Computed values

| Formula | Case | Theory | Remark | Result |
|---|---|---|---|---|
| InGaZnO4 glass | reaction Zn-O + NH3 → Zn-NH2 + H-O of one molecule with one Zn-O bond, at one 1.97 Å bond picked for a low transition state, with the attacked Zn bonded to 5 O, and the leaving O to 2 Zn, 1 Ga and 1 In at angles of 91°, 104° and 148° to the bond | r²SCAN+rVV10 | a learned potential made the glass; other bonds change too; the attacked bond doesn't fully break; includes a lasting rearrangement of the glass; a higher saddle may lie on the way | zero-point correction to the transition-state energy (relative to the free gas and the empty glass) 0.08 eV |
| hydrogenated amorphous silicon carbide (a-SiC:H, 42 at.% H, Si40C44H60 cell) | reaction Si-C + HBr → Si-Br + H-C of one molecule with one Si-C bond, at one 1.88 Å bond picked as typical, with the attacked Si bonded to 3 C and 1 Si, and the leaving C to 2 H and 2 Si at angles of 101°, 113° and 116° to the bond | r²SCAN+rVV10 | the glass is a bond-switching model; other bonds change too; a higher saddle may lie on the way | zero-point correction to the transition-state energy (relative to the free gas and the empty glass) -0.02 eV |
| hydrogenated amorphous SiCN with 21 atomic percent hydrogen (simulated as Si46N32C26H28) | reaction Si-H + H2 → Si-H + H2 of one molecule with one Si-H bond, at a representative 1.49 Å Si–H bond, with the attacked Si coordinated by 1 H, 2 N and 1 C, and the leaving H by 1 Si | r²SCAN+rVV10 | the glass is a bond-switching model; other bonds change too; this glass's gap and easiest reactions may be those of defects | zero-point correction to the transition-state energy (relative to the free gas and the empty glass) 0.08 eV |
| β-Si3N4(0001) with 6.0 NH2 and 6.0 NH per nm² | reaction N-Al(NH2)(OiPr)* + NH3 → N-Al(NH2)2* + iPrOH (co-reactant's ligand exchange; following N-H* + AlMe2(OiPr) → N-AlMe(OiPr)* + CH4 and then N-AlMe(OiPr)* + NH3 → N-Al(NH2)(OiPr)* + CH4; the grafted Al is bonded to one N and two NH2 of the surface), 1.50 nm² cell | r²SCAN+rVV10 | - | zero-point correction to the transition-state energy (relative to the separated reactants) 0.08 eV; zero-point correction to the reaction energy (from the separated reactants to the separated products) 0.03 eV |
| Si0.5Ge0.5(100)-(2×1) with one Cl per dimer atom | etch step Cl(g) → Cl (on the site's own Ge), with none of the surface's bonds parted, though Ge-Ge is stretched to 3.0 Å (the first reaction of Cl• near the Ge-Si dimer bond of (*Ge)2(*SiCl)GeCl), initial-state d(Ge–Cl) = 2.16 Å, d(Ge–Ge) = 2.44, 2.45 Å, d(Ge–Si) = 2.47 Å, 1.22 nm² surface cell | r²SCAN+rVV10 | its electronic state is in doubt; one random arrangement of the alloy; the etchant has already bound at the start; the saddle may be that of another motion; without the halogen atom's spin-orbit coupling | zero-point correction to the transition-state energy (relative to the separated reactants) 0.01 eV |
| Si(100) 2×1 with both atoms of every dimer bearing one Cl | etch step (*Si)2SnCl2 + Cl(g) → (*Si)SnCl3 + *Si• (Cl• breaking the Sn-Si back bond, from the Sn side; once the site has reacted with 1 Cl2; Sn in place of the reacting Si atom), surface unit cell of 1.18 nm² | r²SCAN+rVV10 | a structure isn't fully relaxed; includes the strain of a crowded layer; its electronic state is in doubt; without the halogen atom's spin-orbit coupling | zero-point correction to the transition-state energy (relative to the separated reactants) 0.01 eV |
| Zn2SiO4 glass | reaction Zn-O + CH3OH → Zn-OCH3 + H-O of one molecule with one Zn-O bond, site: one bond selected for low TS energy, length: 1.94 Å, attacked Zn neighbours: 4 O, leaving O neighbours: 1 Si + 2 Zn, angles to the bond at O: 91°, 164° | r²SCAN+rVV10 | a learned potential made the glass; other bonds change too; rough, as the saddle's unstable mode wasn't resolved; the attacked bond doesn't fully break; counted from a lower form of the glass | zero-point correction to the transition-state energy (relative to the free gas and the empty glass) 0.01 eV |
| H-covered InN(0001)-(2×2) surface with N adatoms | reaction CH3(g) + H* → CH4(g) (abstraction by a radical) at a surface N adatom, surface cell area 1.30 nm² | r²SCAN+rVV10 | - | zero-point correction to the transition-state energy (relative to the separated reactants) -0.03 eV; zero-point correction to the reaction energy (from the separated reactants to the separated products) 0.10 eV |
| α-cristobalite SiO2(101) with 4.9 single silanols per nm² | reaction O-Co(C5H5)* + N2H4 → O-Co(NHNH2)* + CpH (co-reactant's ligand exchange; following O-H* + CoCp2 → O-Co(C5H5)* + CpH; the grafted Co is bonded to one O and one OH of the surface), 1.63 nm² cell | r²SCAN+rVV10 | its electronic state is in doubt; the reference surface isn't in its lowest form | zero-point correction to the transition-state energy (relative to the separated reactants) -0.03 eV; zero-point correction to the adsorption energy before reaction 0.14 eV |
| GeS2 glass | reaction S-S + NH3 → S-NH2 + H-S of one molecule with one S-S bond, typical single bond, r = 2.02 Å, attacked S (1 S, 1 Ge), leaving S (1 S, 1 Ge, 105° to the bond) | r²SCAN+rVV10 | a learned potential made the glass; the highest of 2 saddles | zero-point correction to the transition-state energy (relative to the free gas and the empty glass) -0.06 eV |
| ZrSiO4 glass | reaction Si-O + NH3 → Si-NH2 + H-O of one molecule with one Si-O bond, one representative site, d(Si–O) = 1.64 Å, ∠Si–O–Si = 120°, attacked Si bound to 4 O, leaving O to 2 Si | r²SCAN+rVV10 | a learned potential made the glass; other bonds change too; the highest of 2 saddles | zero-point correction to the transition-state energy (relative to the free gas and the empty glass) 0.05 eV |
| amorphous HfSiO4 | reaction Hf-O + H2S → Hf-SH + H-O of one molecule with one Hf-O bond, at one 1.97 Å bond picked for a low product, with the attacked Hf bonded to 6 O, and the leaving O to 2 Hf at an angle of 107° to the bond | r²SCAN+rVV10 | a learned potential made the glass; other bonds change too; the attacked bond doesn't fully break | zero-point correction to the transition-state energy (relative to the free gas and the empty glass) 0.02 eV; zero-point correction to the reaction energy (from the free gas and the empty glass) 0.15 eV |
| glassy GaF3 | ligand transfer F* + TiCl4 → Cl* + TiFCl3, which hands Cl to a top Ga atom (originally bonded to 5 F), surface unit cell of 1.39 nm² | r²SCAN+rVV10 | one site of one small amorphous model; the saddle may be that of another motion | zero-point correction to the transition-state energy (relative to the separated reactants) 0.02 eV |
| As2Se3 glass | reaction Se-Se + H2O → Se-OH + H-Se of one molecule with one Se-Se bond, typical single bond, r = 2.36 Å, attacked Se (1 Se, 1 As), leaving Se (1 Se, 1 As, 108° to the bond) | r²SCAN+rVV10 | a learned potential made the glass; the highest of 2 saddles | zero-point correction to the transition-state energy (relative to the free gas and the empty glass) -0.08 eV |